Calculated properties

At the SevenNet-0 (machine-learned potential) level, AlLi2O4Sc in P-3m1, No. 164 (remark: without LO-TO splitting) shows a highest phonon wavenumber at q = 0 (without LO–TO splitting) of 895 cm^-1.

At the DFT-PBEsol level, barium sulphite in P2_1/m, No. 11 (remark: without LO-TO splitting) shows a highest phonon wavenumber at q = 0 (without LO–TO splitting) of 941 cm^-1.

At the SevenNet-l3i5 (machine-learned potential) level, GeSi11 in P3m1, No. 156 (remark: without LO-TO splitting) shows a highest phonon wavenumber at q = 0 (without LO–TO splitting) of 423 cm^-1.

According to DFT-r2SCAN, GaSn in I-4m2, No. 119 (remark: without LO-TO splitting) has a highest phonon wavenumber at q = 0 (without LO–TO splitting) of 143 cm^-1.